Calculated properties

SnGe2S4O2 (P1, #1) by DFT (PBEsol) -> formation energy -0.67 eV/atom
Sb2S3, two-dimensional (2D) nanosheet by PET-MAD-S 1.6 (machine-learned potential) -> formation energy -0.27 eV/atom
ordered Si0.5Ge2.5N4 (R-3m, #166) by DFT (PBE) (remark: doubtful: it includes the strain energy of another functional's geometry) -> formation energy -0.10 eV/atom
TiSiO4 (F-43m, #216) by r2SCAN+D3(BJ)-ATM (remark: doubtful: it includes the strain energy of another functional's geometry) -> formation energy -3.08 eV/atom
Cr4FeCoB4 (P4/m, #83) by SevenNet-l3i5 (machine-learned potential) -> formation energy -0.46 eV/atom
ZrWC (P3m1, #156) by SevenNet-l3i5 (machine-learned potential) -> formation energy -0.34 eV/atom
Ba2Ca2LiMg3Zn4 (Pm) by DFT (PBE) -> formation energy -0.12 eV/atom
ordered HfGe0.5Si0.5O4 (C2/m, #12) by DFT (PBE) -> formation energy -2.71 eV/atom
HfTi2ZrSe7Te, sheet by MACE-MPA-0 (machine-learned potential) -> formation energy -1.17 eV/atom
ordered Al1.5In0.5O3 (R3, #146) by DFT (PBE) -> formation energy -2.60 eV/atom
TiTaAl4 (Amm2, #38) by optB88-vdW (remark: doubtful: it includes the strain energy of another functional's geometry) -> formation energy -0.34 eV/atom
tetragonal TlS (I4/mcm, #140) by rev-vdW-DF2 -> formation energy -0.34 eV/atom [experiment: formation enthalpy = -52.72 kJ/mol (298 K)]